Computed values

At the PBEsol level, Ti2VTa2C5 in R-3m (remark: doubtful: it includes the strain energy of another functional's geometry) shows an energy of formation of -0.8 eV/atom.